Calculated properties

Compound & Symmetry & Theory & Remark & Cs$_{2}$CaI$_{4}$–Cs$_{2}$CaCl$_{4}$ mixing energy (I4/mmm endmembers as reference) [meV per atom] \\
\hline
Cs2CaI2Cl2 & I4/mmm & hybrid DFT (HSE06) & doubtful: it includes the strain energy of another functional's geometry & 64.74 \\